First-principles data

intact Ga–O bond near the amorphous Al2O3/amorphous In3GaZn2O8 interface, 0.4 Å into the amorphous Al2O3 from interface 1, total charge 0, reaction: Ga-O + H2O → Ga-OH + H-O by RPBE (remark: one path at one site in one model; may include a change elsewhere in the stack; the products have a lower arrangement; not checked against measurements) -> relative energy of the final state (zero: separated neutral site and H2O gas molecule) 1.62 eV
monoclinic (P21/c) HfO2 with Sc on 3.12% of the cation sites and H on 1.56% of the anion sites, stress-free, one quasi-random Hf31ScO63H cell by r²SCAN (remark: not checked against measurements) -> shortest cell edge in the pseudocubic setting 5.116 Å, intermediate pseudocubic lattice constant 5.175 Å, largest pseudocubic lattice parameter 5.293 Å
SeO2Cl⁻ + Cl dissociation channel of electron attachment to an isolated SeO2Cl2 molecule by r²SCAN-D4//ωB97X-D3(BJ) (remark: not checked against measurements) -> thermochemical threshold E_th(0 K) -2.36 eV
hydroxylated m-ZrO2(-111) with 4.5 bridging OH/nm², band of the bend of OH bonded to two Zr (the higher in wavenumber of 2 such; 2 modes per cell) at the reacting site after the step O-H* + HfCl4 → O-HfCl3* + HCl, lateral cell size 1.3 nm² by rev-vdW-DF2 (remark: such values missed their lab check in r2SCAN+rVV10; the product may have lower forms) -> intensity-weighted centroid of the harmonic frequencies 811 1/cm
gas-phase reaction Mg(acac)2(OMe2) → Mg(acac)2 + Me2O, acac: acetylacetonato by a collision-limit estimate on r²SCAN-D4//PBE0-D3(BJ) (remark: not checked against measurements) -> log10(k∞,max/s⁻¹) at 200 °C 12.7
Cl on O's site in amorphous In-Ga-Zn oxide (In:Ga:Zn = 5:1:6), at an O site originally bonded to Zn at 1.94 Å, Zn at 1.97 Å, Zn at 2.03 Å, In at 2.10 Å, Fermi level at the conduction band minimum, against ½Cl2 and ½O2 by HSE (remark: a learned potential made the glass; not checked against measurements; one site in one model) -> energy required to form the defect in charge state +1 1.36 eV
interstitial H in a stack of amorphous HfO2 between W(110) electrodes, 1.6 Å from the electrode's outer plane at interface 1, 8.8×10¹³ per cm² by GGA-PBEsol (remark: one site in one model) -> number of electrons the electrode gains from the defect, from Bader analysis -0.33, Bader charge of the H atom -0.41 e
quartz (SiO2) (space group P3221), Li interstitial defect (Li_i), charge 0, spin 1/2, about C1 symmetry, nucleus: O with 2 Si at 1.60 to 1.76 Å and 1 Li at 1.82 Å, 1.76 Å from the atom with the most spin by r²SCAN on HSE06 geometries (remark: this charge is never the stable one; its structure isn't quite that of the measured centre; in a test radical the isotropic part was over 25% off the all-electron value) -> isotropic hyperfine parameter a for ¹⁷O -179 MHz, b(¹⁷O) in A∥ = a + 2b -14.2 MHz
the reaction Ta((CH3)3CN)(N(CH3)2)3(g) + 2 SiHCl3(g) → TaSi2(s) + CH3C(CH2)CH3(g) + 2 CH3NCH2(g) + 2 HCN(g) + 3/2 H2(g) + 6 HCl(g) by RPBE//rev-vdW-DF2 (remark: this method missed its lab check, putting depositions too far uphill) -> reaction energy (electronic) 9.72 eV, ΔG_rxn (200 °C, each gas at 1 bar) 2.13 eV, ΔG_rxn (300 °C, each gas at 1 bar) 0.78 eV, ΔG_rxn (400 °C, each gas at 1 bar) -0.58 eV
unimolecular gas-phase decomposition of InF(OH)2 to InF(OH) + OH by ωB97M-V//ωB97X-D3(BJ) (remark: not checked against measurements) -> bond dissociation energy at 0 K 3.47 eV
an O vacancy holding one H in amorphous In-Ga-Zn oxide (In:Ga:Zn = 1:3:6), mean over sites by HSE06 + transition-state theory with r²SCAN prefactors (remark: a learned potential made the glass; not checked against measurements) -> common logarithm of the jump frequency in s⁻¹, lowest-barrier step from H on a metal to a hydroxyl group, charge +1, 100 °C -2.8, common logarithm of the jump frequency in s⁻¹, lowest-barrier step from H on a metal to a hydroxyl group, charge +1, 250 °C 1.7, common logarithm of the jump frequency in s⁻¹, lowest-barrier step from H on a metal to a hydroxyl group, charge +1, 400 °C 4.2
isolated neutral Be–Y atom pair, lowest-energy electronic state found by scalar-relativistic r²SCAN -> energy of the next electron configuration found above the lowest at 0.35 Å separation 0.77 eV, energy of the next electron configuration found above the lowest at 0.6 Å separation 0.73 eV, energy of the next electron configuration found above the lowest at 0.7 Å separation 0.02 eV, energy of the next electron configuration found above the lowest at 0.8 Å separation 0.37 eV, energy of the next electron configuration found above the lowest at 0.9 Å separation 0.46 eV, energy of the next electron configuration found above the lowest at 1 Å separation 0.42 eV
amorphous InGaZnO4 of low density (4.75 g/cm³), H atom (of a hydroxyl; nearest O at 0.967 and 2.21 Å; its O has Zn at 2.12 Å (which has 3 O), In at 2.18 Å (5 O), In at 2.32 Å (5 O)) at interstitial H (charge -1; as a hydroxyl; nearest metals In at 2.5 Å, Zn at 2.6 Å, In at 2.8 Å, Zn at 2.8 Å and Zn at 2.8 Å) by LAK on r²SCAN geometries (remark: such values missed their lab check, which had only other elements; a learned potential made the glass; metals trap two of the electrons, and in HSE06 such forms are almost never as stable as charge +1; includes a lasting rearrangement of the glass) -> ²H quadrupolar coupling constant (C_Q) 0.300 MHz, asymmetry parameter η of the electric field gradient tensor 0.01
magnesium-doped zinc blende ZnO, 50 at.% on the cation sublattice, zero stress, one Zn24Mg24O48 special quasirandom structure (SQS) by HSE06 on r²SCAN+rVV10 geometries (remark: not checked against measurements) -> energy referenced to the wurtzite polymorph 41.2 meV per formula unit
dissociative (e,2e) reaction of gas-phase NbOF2 leading to neutral NbOF and the F⁺ ion by PBE0-D3(BJ)//ωB97X-D3(BJ) (remark: not checked against measurements) -> thermochemical threshold E_th(0 K) 23.65 eV
bond scission of adsorbed CH3CH(CH3)NC(CH3)O that gives CH3CH(CH2)NC(CH3)O* and H* on cobalt (0001) by rev-vdW-DF2 (remark: this method missed its lab check) -> transition-state energy relative to the adsorbed reactant 0.76 eV
gas-phase reaction AsH2(NHMe) → AsH + MeNH2 by r²SCAN-D4//PBE0-D3(BJ) (remark: not checked against measurements) -> heat of reaction at 298 K (ΔH, negative if exothermic) 124.7 kJ mol⁻¹
gaseous TaCl3I, name: trichloroiodotantalum by PBE0-D3(BJ)//ωB97X-D3(BJ) (remark: not checked against measurements) -> VIE 7.30 eV, adiabatic ionisation energy 6.98 eV, adiabatic electron affinity 1.98 eV
bare GaN(10-10), reaction Mg (adatom) + Ga (top layer) → Mg (top layer) + Ga (adatom) (an adatom's exchange into the top layer), 1.32 nm² slab cell by transition-state theory on rev-vdW-DF2//r²SCAN+rVV10 (remark: not checked against measurements) -> log k (base 10, s⁻¹), 700 °C 9.2, log k (base 10, s⁻¹), 900 °C 9.8, log k (base 10, s⁻¹), 1100 °C 10.3
a 5-atom Ni cluster on hydroxylated α-Al2O3(0001), with 15.3 bridging OH per nm², lowest form found, unreacted with the surface by rev-vdW-DF2 (remark: the same calculation in r2SCAN+rVV10 missed its lab check; may include a change of the surface itself; a much lower form may have been missed; a cluster changed between flat and heaped in this method; the flat form isn't level) -> E_b/n relative to isolated adatoms (positive = attractive) 1.46 eV, ΔE for detaching one adatom to infinite separation on the surface 1.87 eV, energy per atom relative to the bulk metal 2.10 eV, splitting energy into 3-atom + 2-atom adsorbed clusters 2.48 eV
SiO2 on Si0.75Ge0.25(001) strained to Si, Si dangling bond (backed by two Si and one Ge, a centre of the Pb family) near the interface, 0.9 Å into the Si0.75Ge0.25 from interface 1, total charge +1, reaction: Si-H + H in a bond of the channel → bare Si + H2 by r²SCAN (remark: one path at one site in one model; the reactants have a lower arrangement; a lower spin state wasn't relaxed; the same calculation in HSE06 missed its lab check) -> initial state energy (E_IS) with respect to the isolated neutral DB, gaseous H2 and a hole at the Si0.75Ge0.25 valence band edge 0.21 eV
a-Si:H with C_H = 10 at.% (simulation cell: H12Si108), reaction Si-H + HF → Si-F + H2 of one molecule with one Si-H bond, at one 1.49 Å bond picked for a low transition state, with the attacked Si bonded to H at 1.49, H at 1.49, Si at 2.30 and Si at 2.30 Å, and the leaving H to Si at 1.49 Å, the 2nd of 2 such by PBE0-D3(BJ) on r²SCAN+rVV10 geometries (remark: a learned potential made the glass; the highest of 2 saddles) -> calculated supercell bandgap at the Γ point in the transition state 2.20 eV
elementary step CH2OH* → CHOH* + H* on the Si-terminated (011) surface of MnP-type RhSi (axes b < a < c) by rev-vdW-DF2 (remark: this method missed its lab check) -> transition-state energy relative to the adsorbed reactant 0.81 eV
hydroxylated monoclinic HfO2 (-111) facet with 2.3 terminal OH and 2.3 μ-OH groups per nm², F atom (in FN; bonded to N) of reacted NF3 (split into FN (on O) and 2 × F (on Hf)), θ = 0.76 nm⁻² by r²SCAN on r²SCAN+rVV10 geometries (remark: other products may be lower; less sure, as electrons probably drifted into a level that the hole pulls down) -> Bader charge on F in the core-hole state, including the charge of the hole 0.16 e, extra electrons in the adsorbate's Bader volumes with the core hole relative to the ground state (overestimate of charge transfer) 0.52